Task: estimate the harmonic transition-state theory on rev-vdW-DF2 result for the reaction hfac* + H2O2* → Hhfac* + OOH* on Ir(111) (Hhfac: hexafluoroacetylacetone (enol), hfac: hexafluoroacetylacetonate) (remark: this method missed its lab check on barriers; a lower minimum lies just before the saddle).
Answer: log10 of the forward rate constant in s⁻¹ (200 °C, per site at unit coverages) 13.0, log10 of the forward rate constant in s⁻¹ (300 °C, per site at unit coverages) 13.1 and log10 of the forward rate constant in s⁻¹ (400 °C, per site at unit coverages) 13.1

Q: What does transition-state theory on optB88-vdW//r2SCAN+rVV10 give for tricarbonyl(trimethylenemethane)ruthenium adsorbed on amorphous SiO2 with 4.1 F per nm² (1.45 nm² cell, gas at 10 Pa) (remark: not checked against measurements; one patch of a glass that a learned potential made; the slab has a lower form)?
A: The log10 of the equilibrium fractional coverage by the intact molecule, ignoring reactions (250 °C) is -5.4.

Task: estimate the transition-state theory on rev-vdW-DF2//r2SCAN+rVV10 result for RuO4 adsorbed on W (110), bare (1.13 nm² supercell) (remark: this method missed its lab check on desorption; a lower, reacted state exists).
Answer: Arrhenius activation energy of molecular desorption (250 °C) 8.59 eV, log10 of the rate constant of molecular desorption in s⁻¹ (150 °C) -84.5, log10 of the rate constant of molecular desorption in s⁻¹ (250 °C) -64.9, log10 of the rate constant of molecular desorption in s⁻¹ (350 °C) -51.6 and log10 of the rate constant of molecular desorption in s⁻¹ (450 °C) -42.1

Q: What does scalar-relativistic CCSD(T) give for a pair of neutral Cl and Ga atoms in vacuum (lowest state found, referenced to the free atoms) (remark: not checked against measurements)?
A: The interaction energy (0.2 Å apart) is 9909.3 eV, the interaction energy (0.25 Å apart) is 6140.9 eV, the interaction energy (0.3 Å apart) is 3956.0 eV, the interaction energy (0.35 Å apart) is 2669.4 eV, the interaction energy (0.4 Å apart) is 1883.5 eV and the interaction energy (0.45 Å apart) is 1379.5 eV.

Q: What does HISS give for a Si dangling bond (backed by two Si and one O) near the interface of SiO2 on Si0.75Ge0.25(001) strained to Si (0.7 Å into the Si0.75Ge0.25 from interface 2, total charge +1, reaction: Si-H + H in a bond of the channel → bare Si + H2) (remark: one path at one site in one model; the H2 is bound to the site; the same calculation in HSE06 missed its lab check)?
A: The forward barrier is 1.36 eV, the reverse barrier is 0.91 eV and the reaction energy (final less initial state) is 0.45 eV.

Task: estimate the transition-state theory on r2SCAN+rVV10 result for tetrakis(dimethylamido)hafnium adsorbed on a full inhibitor layer of hexanethiol (bound by HexSH → C6H13S* + ½ H2; 5.7 per nm²) on Ru (0001), bare (cell footprint 1.57 nm², gas pressure set to 10 Pa) (remark: not checked against measurements; with estimated vibrations).
Answer: log10 of the equilibrium fractional coverage by the intact molecule, ignoring reactions (250 °C) -11.4

Task: estimate the HSE06 on r2SCAN geometries result for an O atom (bonded to 1 In, 1 Ga and 1 Zn; 3.17 Å from the defect) at an O vacancy holding one H (charge +1; as H on metal; the missing O was bonded to 2 In, 1 Ga and 1 Zn; nearest metals In at 2.1 Å, Zn at 2.2 Å, Ga at 2.2 Å, In at 2.8 Å and Ga at 3.3 Å) in a-InGaZnO4 (cooling rate 3 K/ps) (remark: such values missed their lab check; a learned potential made the glass; includes a lasting rearrangement of the glass).
Answer: quadrupole coupling C_Q of ¹⁷O 5.25 MHz

Q: What does LAK on r2SCAN geometries give for an In atom (bonded to 6 O at 2.12 to 2.41 Å) in amorphous In-Ga-Zn oxide (In:Ga:Zn = 5:1:3) (defect-free, quenched sample 3) (remark: such values missed their lab check, which had only other elements; a learned potential made the glass)?
A: The quadrupole coupling C_Q of ¹¹⁵In is 153 MHz.